Computed values

Compound & Space group & Functional & Result \\
\hline
La3Cu2Al7 & R-3m & DFT-r2SCAN & elastic stiffness constant C11 146 GPa; elastic stiffness constant C12 39.2 GPa; elastic stiffness constant C13 54.7 GPa; elastic stiffness constant C33 143 GPa; elastic stiffness constant C44 66.3 GPa; elastic stiffness constant C14 -8.4 GPa \\
Sc3Ag2Ga4 & C2/m & DFT-r2SCAN & spectral width of the hyperbolic regime 0.00 eV; average interband ε₂ between 800 and 2500 nm 32 \\
ZrRhZnIn & F-43m & DFT-r2SCAN & dip position in the reflection spectrum 410 nm; reflectivity at the dip wavelength 46 % \\
Ba₃Pd₃Ge & Cmcm & DFT-r2SCAN & Ba 5d projected DOS at the Fermi level (states/eV per Ba atom) 0.67; Pd 4d projected DOS at the Fermi level (states/eV per Pd atom) 0.29; Ge 4s projected DOS at the Fermi level (states/eV per Ge atom) 0.057; Ge 4p projected DOS at the Fermi level (states/eV per Ge atom) 0.96 \\
Rb₄Ce₃ThS₈ & R-3m & r2SCAN+rVV10 & N(EF) including spin-orbit coupling 0.58 per eV per atom \\
Ta₄Ir₅ & I4/mmm & DFT-r2SCAN & theoretical band gap with SOC 0.00 eV \\
C₁₃H₁₃F₃N₂O₂ & P-1 & r2SCAN+rVV10 shifted to the HSE06 gap & refractive index n (λ → ∞) 1.73; electronic contribution to the dielectric constant 3.00; RI at 589 nm 1.78; zero-frequency electronic birefringence Δn(0) 0.368; optical birefringence at 589 nm 0.429; Abbe number 18 \\
Li₃PdGa₃O₈ & R-3m & r2SCAN shifted to the HSE06 gap & refractive index n (λ → ∞) 2.03; electronic contribution to the dielectric constant 4.12; RI at 589 nm 2.09; zero-frequency electronic birefringence Δn(0) 0.157; optical birefringence at 589 nm 0.178; Abbe number 25 \\